Calculated properties

| Formula | Symmetry | Case | Theory | Result |
|---|---|---|---|---|
| (0001) InMgCl₃ surface | R3̄ | - | r2SCAN+rVV10 | semilocal ionisation potential IP = E_vac − EV 5.54 eV; depth of the conduction band minimum below the vacuum level in semilocal DFT 2.53 eV |
| BeZnS₂ | P4̄m2 | - | r2SCAN | enthalpy of formation -1.07 eV atom⁻¹ |
| SnLuNaO₄ | Pnma | - | HSE06 | calculated Eg 3.62 eV |
| Nb₃TiS₆ | P6₃22 | - | r2SCAN | atomic volume 18.2 Å^3/atom |
| pyrochlore samarium dititanate | - | - | r2SCAN | enthalpy of formation -3.60 eV atom⁻¹ |
| RhSr₂SbO₆ | P2₁/c | - | r2SCAN+rVV10 | net spin moment 0.00 μ_B/atom |
| Ga₂Ni₅Sr₇O₂₀ | C2 | - | r2SCAN+U | net spin moment 0.00 μ_B/atom |
| (001) Pb₄Rh₄Ba₃ surface | I4/mmm | - | PBE | surface energy per unit area 0.17 J/m2 |
| Na3BiS4 | P-421c | - | HSE06 | calculated lowest direct bandgap 1.77 eV |
| 2H-lead iodide | P3̄m1 | - | DD-RSH-CAM with spin-orbit coupling | calculated difference between the lowest direct and fundamental band gaps (E_dir − Eg) in DD-RSH-CAM 0.00 eV |
| Ca(OH)2 | P-3m1 | - | HSE06 | calculated Eg 6.13 eV |
| Ba2PdAg | Fm-3m | - | r2SCAN+rVV10 | calculated Eg 0.00 eV |
| Pd₂BaSi | Pnma | - | r2SCAN | atomic volume 20.9 Å^3/atom |
| manganese antimonate | P3̄1m | neutral O vacancy | r2SCAN+U | total magnetic moment difference (cell with one vacancy minus perfect cell) 0.00 μ_B |
| PaTh₂SbO₅ | P4/nmm | - | r2SCAN+rVV10 | enthalpy of formation -3.52 eV atom⁻¹ |
| (112̄0) TaTi₂AgS₆ surface | R3̄ | - | r2SCAN+rVV10 | WF 5.35 eV |